Cu$_2$SiO$_3$ (Cmc2$_1$, #36), +0.8% biaxial strain parallel to (100)
functional: CAM-B3LYP
calculated smallest direct gap: 5.982 eV

CSbO3 (R-3m)
functional: DFT (LDA)
calculated smallest direct gap: 1.577 eV